First-principles data

At the HSE06 level, monoclinic HfZrSn2O8 (P2) shows a theoretical bandgap energy of 4.9 eV.

At the r2SCAN level, hexagonal SrPtC3 (P6/mmm) shows a theoretical bandgap energy of 0.0 eV.